DFT results

| compound | symmetry | case | functional | remark | result |
|---|---|---|---|---|---|
| cubic InP | F-43m | Sb_P at the P core of the 30° Shockley partial dislocation, Burgers vector 1/6⟨112⟩, line along ⟨110⟩, glide plane (111), core structure: glide set, with its core atoms paired along the line, one defect per 16.7 Å of line | r²SCAN | this method missed its lab check in Si | binding energy to the dislocation (positive = attractive) at a Fermi level 0.49 eV above the VBM 0.27 eV; binding energy to the dislocation (positive = attractive) at a Fermi level 0.99 eV above the VBM 0.30 eV |
| cubic GaSb | F-43m | Cd substituting for Ga at the Sb core of a 30° Shockley partial, Burgers vector 1/6⟨112⟩, line along ⟨110⟩, glide plane (111), core structure: glide set, with its core atoms paired along the line, one defect per 17.3 Å of line | HSE06 on r2SCAN geometries | the same calculation in r2SCAN missed its lab check in Si; includes the potential of a charged line, which depends on the cell; an electronic state is unsure | defect–dislocation binding energy for q = -1, positive for attraction 0.44 eV |
| ZnSe | F-43m | Fe on Zn's site at the perfect screw dislocation, Burgers vector 1/2⟨110⟩, line along ⟨110⟩, lowest core structure found, one defect per 16.0 Å of line | dielectric-dependent r2SCAN hybrid on r2SCAN geometries | the same calculation in r2SCAN missed its lab check in Si | defect–dislocation binding energy for q = 0, positive for attraction 0.20 eV |
| cubic SZn | F-43m | Mg replacing Zn at a full screw dislocation, Burgers vector 1/2⟨110⟩, line along ⟨110⟩, core structure: shuffle set, in the middle of a six-membered ring, one defect per 15.2 Å of line | HSE06 on r2SCAN geometries | the same calculation in r2SCAN missed its lab check in Si | defect–dislocation binding energy for q = 0, positive for attraction 0.31 eV |
| cubic Si | Fd-3m | interstitial Ga at the perfect 60° dislocation, Burgers vector 1/2⟨110⟩, line along ⟨110⟩, glide plane (111), core structure: glide set, with a 5/7 ring and its core atoms paired along the line, one defect per 15.4 Å of line | dielectric-dependent r2SCAN hybrid on r2SCAN geometries | the same calculation in r2SCAN missed its lab check | defect–dislocation binding energy for q = +1, positive for attraction 1.71 eV |
| Nb | Im-3m | interstitial S at the 1/2⟨111⟩ screw dislocation, Burgers vector 1/2⟨111⟩, line along ⟨111⟩, one defect per 8.5 Å of line | r2SCAN on PBEsol geometries | this method missed its lab check in other metals | dislocation binding energy Eb (Eb > 0 means attraction) 0.48 eV |
| cubic W | Im-3m | Pt solute substituting for W at the 71° mixed dislocation with Burgers vector 1/2⟨111⟩, Burgers vector 1/2⟨111⟩, line along ⟨111⟩, glide plane (110), one defect per 8.2 Å of line | GGA-PBEsol | the same calculation in r2SCAN missed its lab check | dislocation binding energy Eb (Eb > 0 means attraction) 1.30 eV |
| cubic CSi | F-43m | Cr_Si substitutional defect in the Si core of a pure-edge Lomer dislocation, Burgers vector 1/2⟨110⟩, line along ⟨110⟩, glide plane (001), core structure: 5/7 ring, one defect per 12.3 Å of line | HSE06 on r2SCAN geometries | the same calculation in r2SCAN missed its lab check in Si; the crystal between the cell's cores is strongly sheared | defect–dislocation binding energy for q = 0, positive for attraction 0.74 eV |